SevenNet-l3i5 (machine-learned potential) predicts that rhombohedral Al4C3 [R-3m] (+3.6% biaxial strain in the (11-20) plane, other dimensions held) has an E(ε) − E(0) of 35.46 meV atom⁻¹ and an average in-plane stress (σxx + σyy)/2 (tensile > 0) of 12.65 GPa.
DFT (PBEsol) predicts that InGaAl2N4 [#8] (uniaxial [010] strain of +2.4%, laterally clamped) has an E(ε) − E(0) of 6.267 meV atom⁻¹ and a uniaxial tensile stress (negative in compression) of 7.123 GPa.
GFN1-xTB (tight binding) predicts that 4H-silicon carbide (+0.8% biaxial strain parallel to (0001)) has an E(ε) − E(0) of 2.189 meV atom⁻¹ and an average in-plane stress (σxx + σyy)/2 (tensile > 0) of 3.824 GPa.
SevenNet-0 (machine-learned potential) gives TaNbV2O10 [P4] (+2.4% uniaxial strain along [001], other dimensions held) an E(ε) − E(0) of 2.457 meV atom⁻¹ and a uniaxial tensile stress (negative in compression) of 2.171 GPa.
PBE+D3(BJ) predicts that MgZnTe2 [#156] (+2% biaxial strain parallel to (0001)) has an E(ε) − E(0) of 5.662 meV atom⁻¹ and an average in-plane stress (σxx + σyy)/2 (tensile > 0) of 1.468 GPa.
DFT (PBE) predicts that In4PAs3 [#35] (+2.4% biaxial strain parallel to (100)) has an E(ε) − E(0) of 9.817 meV atom⁻¹ and an average in-plane stress (σxx + σyy)/2 (tensile > 0) of 2.280 GPa.
MACE-MPA-0+D3(BJ) (machine-learned potential) predicts that RuNiSi2 [#4] (uniaxial [001] strain of +0.8%) has an E(ε) − E(0) of 0.515 meV atom⁻¹ and a uniaxial tensile stress (negative in compression) of 1.746 GPa.
MACE-MPA-0 (machine-learned potential) predicts that Pb5SeTe4 [#166] (uniaxial [11-20] strain of -4.5%) has an E(ε) − E(0) of 9.288 meV atom⁻¹ and a uniaxial tensile stress (negative in compression) of -1.888 GPa.
SevenNet-0 (machine-learned potential) predicts that trirutile-type magnesium tantalate (uniaxial [001] strain of -1.6%) has an E(ε) − E(0) of 2.477 meV atom⁻¹ and a uniaxial tensile stress (negative in compression) of -4.240 GPa.
rigid-ion Morse (force field) predicts that MgZnO2 [#115] ([100]–[001] shear strain: +5.4%) has an E(ε) − E(0) of 6.789 meV atom⁻¹ and a tangential stress of 3.398 GPa.
optB88-vdW gives ZrTiS2Se2 [P3m1] (-3% biaxial strain in the (0001) plane) an E(ε) − E(0) of 16.77 meV atom⁻¹ and an average in-plane stress (σxx + σyy)/2 (tensile > 0) of -3.967 GPa.
MACE-MPA-0 (machine-learned potential) gives Li2Ni3SbO8 [#166] (+1.5% biaxial strain parallel to (0001)) an E(ε) − E(0) of 3.145 meV atom⁻¹ and an average in-plane stress (σxx + σyy)/2 (tensile > 0) of 3.146 GPa.